orthorhombic Mg-Cu-Au compound Mg5CuAu6 [Immm] | DFT (r2SCAN) | interband ε2 (0.5 eV) 86 | interband ε2 (0.75 eV) 31 | interband ε2 (1 eV) 23 | interband ε2 (1.25 eV) 24 | interband ε2 (1.5 eV) 25 | interband ε2 (2 eV) 14
tetragonal Pt-Ni-In compound Pt2NiIn [P4/mmm] | DFT (r2SCAN) | field gradient Vzz (Ni) 2.53 ×10²¹ V/m² | field gradient's asymmetry (Ni) 0.00 | quadrupole coupling size (Ni) 9.92 MHz | highest NQR line (Ni) 4.96 MHz | field gradient Vzz (In) -2.59 ×10²¹ V/m² | field gradient's asymmetry (In) 0.00
VMo4Si3 [I4/mcm] | DFT (r2SCAN) | plasma frequency 3.03 eV | rms Fermi velocity 3.01 ×10⁵ m/s | resistivity times mean free path 17.8 ×10⁻¹⁶ Ω m² | lowest plasma frequency 2.97 eV | highest plasma frequency 3.14 eV | resistivity times mean free path along best axis 17.5 ×10⁻¹⁶ Ω m²
Ca3Cu2Sn4 [C2/m] | DFT (r2SCAN) | states at the Fermi level per eV per atom of its element (Ca 3d) 0.27 | states at the Fermi level per eV per atom of its element (Cu 3d) 0.12 | states at the Fermi level per eV per atom of its element (Sn 5s) 0.029 | states at the Fermi level per eV per atom of its element (Sn 5p) 0.44
tetragonal barium palladium phosphide BaPd3P [P4/nmm] | DFT (r2SCAN) | bulk modulus 99 GPa
orthorhombic La-Au-Al compound La2Au4Al3 [Cmce] | DFT (r2SCAN) | states at the Fermi level per eV per atom of its element (La 5d) 0.84 | states at the Fermi level per eV per atom of its element (La 4f) 0.085 | states at the Fermi level per eV per atom of its element (Au 5d) 0.091 | states at the Fermi level per eV per atom of its element (Al 3p) 0.41
tetragonal barium holmium zinc oxide Ba5Ho8Zn4O21 [I4/m] | r2SCAN shifted to the HSE06 gap (remark: 4f levels left out) | onset of direct absorption at 1 per μm 5.45 eV | calculated onset above band gap 0.56 eV | onset of direct absorption at 10 per μm 6.02 eV | direct absorption at 589 nm 0.00 per μm | efficiency of an ideal solar cell 0.5 μm thick by direct absorption 0.0 %
Ba2Pd6PtSi [C2/m] | DFT (r2SCAN) | nearest neighbours (Pd–Si) 2.36 Å | nearest neighbours (Pd–Pt) 2.69 Å | nearest neighbours (Ba–Pd) 3.20 Å
tetragonal Ti-W-Rh compound Ti4WRh3 [P4/mmm] | DFT (r2SCAN) | calculated band gap with spin-orbit coupling 0.00 eV
monoclinic barium lanthanum niobium oxide Ba2LaNbO6 [C2/m] | GW (G₀W₀@r2SCAN) | calculated band gap 4.94 eV
La4PdN2 [Cmcm] | DFT (r2SCAN) | volume 22.9 Å³ per atom
trigonal rubidium magnesium iron hydride Rb2MgFeH6 [P-3m1] | r2SCAN + SOC | valence spin splitting 0.00 meV | valence spin splitting coefficient α 0.00 eV Å | conduction spin splitting 0.00 meV | conduction spin splitting coefficient α 0.00 eV Å
triclinic C12H28Cl2CuN4O2 [P-1] | r2SCAN+rVV10 | volume 8.1 Å³ per atom
Ti4Fe2In5 [P2/m] | DFT (r2SCAN) | energy of formation -0.22 eV per atom
rhombohedral TlCd(NO2)3 [R3] | DFT (r2SCAN) | hole mass (in the ab plane) 1.8 m_e | hole mass (along c) 1.9 m_e
monoclinic Gd-Co-Ni compound Gd3CoNi [C2/m] | DFT (r2SCAN) | colour CIELAB (L*) 78 | colour CIELAB (a*) 1 | colour CIELAB (b*) 2 | colour CIELAB (C*) 2
Na3FeO3 [Cc] | r2SCAN+U | energy of formation -1.69 eV per atom
tetragonal strontium palladium zinc germanide Sr2Pd4ZnGe3 [P-4m2] | DFT (r2SCAN) | reflectance (450 nm) 47 % | reflectance (550 nm) 64 % | reflectance (633 nm) 64 % | reflectance (650 nm) 65 %
monoclinic C10H18N2NiO8 [P21/c] | r2SCAN+rVV10 shifted to the HSE06 gap | refractive index at 589 nm (at 43° from a) 1.56 | refractive index at 589 nm (at 18° from c) 1.75 | refractive index at 589 nm (along b) 1.76
monoclinic SrAl2TeO6 [C2/c] | r2SCAN + SOC | valence spin splitting 0.00 meV | valence spin splitting coefficient α 0.00 eV Å | conduction spin splitting 0.00 meV | conduction spin splitting coefficient α 0.00 eV Å
rhombohedral Sc2NTe [R-3m] | DFT (r2SCAN) | bulk modulus 115 GPa
tetragonal SrRu2Ge2B [P4/mmm] | DFT (r2SCAN) | unscreened plasma energy of free electrons 3.69 eV | least unscreened plasma energy over polarisations 3.61 eV | lowest plasmon 16.39 eV | sunlight absorbed by an opaque piece 53 % | daylight through a 10 nm film 36 % | width of hyperbolic range 0.00 eV
AgPu4O12 [P-1] | r2SCAN+U | net moment 0.65 μB per atom
monoclinic thallium cobalt niobium selenide TlCoNbSe3 [P21/m] | DFT (r2SCAN) | nearest neighbours (Co–Se) 2.37 Å | nearest neighbours (Nb–Se) 2.54 Å | nearest neighbours (Tl–Se) 3.14 Å